First-principles data

Compound & System & Method & Remark & Core-level Ru 3d5/2 binding-energy shift (relative to the substrate's own line) [eV] \\
\hline
bare RuAl(110) surface & surface Ru atom (bonded to H, 6 Al and 4 Ru, and to C and In of the adsorbate; 0.2 Å above the adsorbate-free surface's top heavy atom; one of 2 alike) beside intact adsorbed InMe3, adsorption density 1.00 nm⁻² & RPBE ΔSCF on r2SCAN+rVV10 geometries & its lab check passed, but had no case like this; at best metastable, as a reacted form is lower & 0.23 \\